We ran GAM on V3Ir (110) (Fm-3m) (4.2 Å film) and found that its work function is 4.45 eV.

We ran r²SCAN on Fe5CoNi4 (110) (P4/mmm) (3.5 Å film) and found that its work function is 4.53 eV.

We ran HSE on a (100)-oriented slab of Ca2Cu2Ga (about 8 Å thick) and found that its work function is 3.17 eV.

When Sc8Te (10-10) (P-62m) (21.7 Å film) is calculated with HSE, the work function is 3.40 eV.

When NbRh2Al3 (110) (P4/mmm) (10.4 Å film) is calculated with r²SCAN, the work function is 4.57 eV.

When SrLa2P (11-20) (R3m) (4.1 Å film) is calculated with HISS, the work function is 2.42 eV.

When Y2ZnAl (110) (P4/mmm) (5.0 Å film) is calculated with HSE, the work function is 3.39 eV.

When La3AgAl3Ge2 (10-10) (P-62m) (12.6 Å film) is calculated with GGA-PBEsol, the work function is 2.49 eV.

When the (010) surface of LiP (P21/c) (7.4 Å film) is calculated with DFT-LDA, the work function is 4.48 eV.

When a (110)-oriented slab of Pt3Ag7 (about 9 Å thick ({111} on the underlying cubic axes), with Au for the outermost Ag) is calculated with GGA-PBEsol, the work function is 5.39 eV.

We ran optB88-vdW on VW2Si6 (001) (C222) (6.4 Å film) and found that its work function is 4.58 eV.

When Ti5NbCo6 (001) (Immm) (11.7 Å film) is calculated with GGA-PBEsol, the work function is 4.26 eV.